Computed values

At the MACE-MPA-0 (machine-learned potential) level, Ni8PtRu3 [C2/m, #12] (remark: without LO-TO splitting) shows a maximum zone-center phonon frequency (no LO-TO splitting) of 233 cm⁻¹.